the reaction Al(CH3)Cl2* → AlCl2* + CH3* on W(110) by rev-vdW-DF2 (remark: this method missed its lab check; no saddle, as the path falls straight to the products) → barrier along the proposed path, relative to the adsorbed reactant 0.31 eV, barrier along the proposed path, relative to the gas-phase reactant -2.08 eV
gaseous Co(CO)(NO)(CNMe), name: carbonyl(methyl isocyanide)(nitrosyl)cobalt by r2SCAN-D4//ωB97X-D3(BJ) → vertical ionisation energy (VIE) 7.11 eV
pristine am-InGaZnO4 surface, C atom (in CH3; bonded to 3 H, and to Ga of the surface) of the adsorbed product of the step AlMe2* → AlMe* + Me* (earlier: AlMe3 monomer dissociates at its bond to Me), coverage 0.86 per nm² by HSE06 ΔSCF on r2SCAN+rVV10 geometries (remark: not checked against measurements; one small patch, and a learned potential made the glass; the product may have lower forms) → C 1s CLS (reference: C bonded to 3 H and Al in TMAl gas) 0.19 eV
3-atom Mo cluster on bare bixbyite In2O3(111), lowest form found, including any reaction with the surface by DFT (PBEsol) (remark: the same calculation in r2SCAN+rVV10 missed its lab check; it reacts with the surface, and a lower structure may well be missing) → binding energy per atom relative to isolated adatoms (positive = bound) -0.22 eV, E_form per atom (vs. bulk metal) 0.86 eV, average binding energy per atom of the supported cluster, free-atom reference (positive = bound) 6.26 eV
CHCCH adsorbate on the N/Ti-terminated TiN(100) facet by rev-vdW-DF2 → Bader charge on the adsorbate (net) -0.91 e, ΔWF on adsorption, 1.07 nm² per adsorbate 0.56 eV, highest harmonic vibrational frequency of the adsorbate 3084 cm⁻¹
Ru, complex of a lattice vacancy and a substitutional Zn dopant (VRu–ZnRu), in the lowest form on its migration path by RPBE (remark: a rival form or path lies close; the same calculation in PBEsol missed its lab check) → relaxation volume -3.2 Å³
gas-phase reaction AlCl2(OMe) → AlCl(OMe) + Cl by a collision-limit estimate on PBE0-D3(BJ) (remark: not checked against measurements) → common logarithm of an upper bound on the high-pressure-limit rate constant in s⁻¹ at 200 °C -35.6, common logarithm of an upper bound on the high-pressure-limit rate constant in s⁻¹ at 300 °C -26.4, common logarithm of an upper bound on the high-pressure-limit rate constant in s⁻¹ at 400 °C -20.0
H-terminated Ge(111) (one H per surface Ge atom), etch step (*Ge)3GeF + HCl(g) → (*Ge)2GeClF + *GeH (HCl breaking the Ge-Ge back bond), 1.25 nm² cell by r2SCAN+rVV10 → final-state length of the newly formed Ge–Cl bond 2.18 Å, final-state length of the newly formed Ge–H bond 1.55 Å
amorphous Ga2O3 (a-Ga2O3), Ga atom (bonded to 4 O; 3.81 Å from the defect) at an O vacancy holding two H (charge +2; as one H on metal and a hydroxyl; the missing O was bonded to 3 Ga; nearest metals Ga at 1.8 Å, Ga at 1.9 Å, Ga at 2.4 Å, Ga at 3.1 Å and Ga at 3.5 Å) by LAK on r2SCAN geometries (remark: such values missed their lab check; a learned potential made the glass) → C_Q(⁷¹Ga) 13.2 MHz
NiAs-type IrSn by RPBE + Boltzmann transport with electron-phonon scattering (remark: the same calculation in r2SCAN missed its lab check on Hall coefficients for a constant mean free path) → initial slope dρ_H/dB of the ordinary Hall resistivity for B ∥ a at 295 K (negative if electron-like) 0.050 ×10⁻¹⁰ m³/C, 295 K low-field ordinary Hall coefficient (B along c, electrons negative, holes positive) -0.778 ×10⁻¹⁰ m³/C, ordinary Hall coefficient R_0 in the weak-field limit at 295 K, averaged over directions (negative for electron-like carriers) -0.226 ×10⁻¹⁰ m³/C, Hall mobility μ_H limited by electron-phonon scattering (T = 295 K, from orientationally averaged quantities) 2.2 cm²/Vs
non-crystalline Ga-Zn oxide of metal composition Ga:Zn = 1:5, Ga atom (neighbours O at 1.81, 1.85 and 1.91 Å; nearest metal Zn at 2.76 Å; 1.59 Å from the defect) with the most spin in its sphere at an O vacancy (charge +1; the missing O was bonded to 2 Ga and 1 Zn; nearest metals Ga at 1.6 Å, Zn at 1.8 Å, Ga at 2.1 Å, Zn at 3.4 Å and Zn at 3.4 Å) by r2SCAN meta-GGA (remark: not checked against measurements; a learned potential made the glass; this method's Ga and In couplings were 30 to 70% too small in two measured radicals; the isotropic part lacks core polarization; this form is never the stable one in HSE06) → a_iso for ⁶⁹Ga 1626 MHz, ⁶⁹Ga hyperfine tensor principal component with the smallest absolute value 1555 MHz, gallium-69 principal hyperfine parameter A of intermediate magnitude 1558 MHz, ⁶⁹Ga hyperfine tensor eigenvalue of greatest magnitude 1766 MHz
gas-phase reaction NbBr3 → NbBr2 + Br by r2SCAN-D4//PBE0-D3(BJ) (remark: not checked against measurements) → 298 K enthalpy of reaction 363.8 kJ mol⁻¹
aqueous [Hg(C2H3N3)(OH)(H2O)]⁺, T-shaped, singlet, ligand bound by 1 ring N, protonated at ring N; ligand, in any protonation state: 1,2,4-triazole by ωB97M-V/SMD//B3LYP-D4 with no outer waters → Wiberg bond order between mercury and the coordinated ring nitrogen 0.36, Hg-OH bond order (Wiberg) 0.48
gas-phase dissociative ionization e⁻ + SeHEt → SeH + C2H5⁺ + 2 e⁻ by B2GP-PLYP-D3(BJ)//ωB97X-D3(BJ) (remark: not checked against measurements) → 0 K thermochemical threshold energy 10.64 eV
TiSi2 (Fddd, no. 70), interstitial B (B_i), with a the shortest axis and c the longest by RPBE + defect scattering theory (remark: not checked against measurements) → direction-averaged residual resistivity per atomic percent in the dilute limit 5.85 μΩ cm per at.%
(01-12) surface of α (corundum, R-3c) Al2O3, with water at a chemical potential of -1.0 eV from a free molecule's energy at 0 K, lowest termination found by r2SCAN+rVV10 (remark: this method missed its lab check) → surface energy 1.05 J/m²